We ran rev-vdW-DF2 on SiCl4 adsorbed on Si-terminated PtSi(011) (axes b < a < c) precovered with 3.8 CH2CHCH2 per nm² (A = 1.58 nm²) (remark: this method missed its lab check on clean surfaces) and found that its ΔE_ads (negative for stable adsorption) is -0.49 eV and its shift in adsorption energy vs. the clean surface (positive if weaker) is -0.10 eV.
When ZrCl4/Si(100)-(2×1)-Br (one Br bonded to each dimer atom) (molecular adsorption, coverage 0.85 nm⁻²) is calculated with HSE06-D3//r2SCAN+rVV10 (remark: not checked against measurements), the binding energy to the surface (negative if bound) is -0.50 eV.
We ran rev-vdW-DF2 on SiH2I2 adsorbed on Co/Si-terminated CoSi(100) precovered with 3.4 CO per nm² (1.17 nm² cell) (remark: this method missed its lab check on clean surfaces; an adsorbed state may be short-lived) and found that its ΔE_ads (negative for stable adsorption) is -2.37 eV.
We ran ωB97M-V//r2SCAN+rVV10 on NH2 adsorbed on GaN(10-10), with one NH2 on each top Ga and one H on each top N (coverage 1.01 per nm², intact) (remark: not checked against measurements) and found that its binding energy to the surface (negative if bound) is -0.34 eV.